At the GGA-PBEsol level, the band of the Si-O stretch of O bonded to Mo and Si (mixed with the symmetric Mo-O stretch of O bonded to Mo and Si; one mode per cell) at the reacting site after the step O-H* + O-MoCl4* → (O)2MoCl3* + HCl (earlier: MoCl5 binds at O-H and loses Cl as HCl) on amorphous SiO2 with 4.1 OH per nm² (1.5 nm² cell) (remark: one small patch, and a learned potential made the glass; the product may have lower forms) shows a mean length of the stretching bonds of 1.640 Å. At the rev-vdW-DF2 level, the band of the symmetric C-H stretch of CH3 bonded to N (4 modes per cell) at the reacting site after the step N-H* + Hf(NMe2)4 → N-Hf(NMe2)3* + HNMe2 on β-Si3N4(0001) with 6.0 NH2/nm² and 6.0 NH/nm² (1.5 nm² supercell) (remark: the product may have lower forms) shows a mean length of the stretching bonds of 1.113 Å. At the r2SCAN+rVV10 level, the band of the antisymmetric Si-N stretch of NH bonded to two Si (one mode per cell) at the reacting site after the step N-H* + SiMe3(NMe2) → N-SiMe3* + HNMe2 on Si(100)-(2×1) with coadsorbed NH2 and H (one pair per dimer, all NH2 along one edge of the dimer row) (1.2 nm² supercell) (remark: the product may have lower forms) shows a mean length of the stretching bonds of 1.731 Å, a Cartesian force constant between the bond's two atoms (along the bond) of 19.3 eV/Å² and a share of the named motion in the band of 78 %.